First-principles data

VCr4Al (F-43m), neutral vanadium antisite on the Cr site, cell size N_atoms = 24 | r2SCAN+rVV10 | density of states within about 0.4 eV of the Fermi level 0.581 states/eV per atom
PbHg4Se5 (Imm2), (100) surface, 6.6 Å film | HISS | ionization energy 5.71 eV
Hf2MoPd (P4/mmm) | DFT (r2SCAN) | lattice constant a 3.323 Å | lattice constant c 6.541 Å
NaMg2InSe4 (I-42m), (100) surface, 12.5 Å film | hybrid DFT (HSE06) | calculated band gap 2.11 eV
RhRu6 (C2/m) | hybrid DFT (HSE06) | calculated band gap 0.00 eV
CoSb2O3Br2 (P-1), sheet, 1 ML | HISS (remark: not the ground state) | calculated band gap 4.01 eV
Sr2Ca2Mg(110) surface (I4/mmm), 11.7 Å thin film | optB88-vdW | work function 2.66 eV
NbSnPb (Cc) | DFT (r2SCAN) | density 9.894 g/cm³ | mean distance to the nearest neighbour 2.924 Å | lattice constant a 9.988 Å | lattice constant b 5.774 Å | lattice constant c 10.95 Å | β of the conventional cell 117.1 °
MgCdI4 (R-3m), Cu substitutional on Cd, 1 of 4 replaced | r2SCAN+D3(BJ) | net spin moment of the cell 1 μB | largest spin moment on one atom 0.373 μB
CsHSe (P2_1/m) | mBEEF | hole mass (harmonic mean over directions) 1.234 m_e
KNaS (P4/nmm) | hybrid DFT (HSE06) | calculated widest gap near the Fermi level 3.538 eV | calculated gap between filled and empty levels 3.538 eV
TaNb2Mo3 (Pmma), (100) surface, 9.1 Å film | DFT (PBEsol) | work function 4.62 eV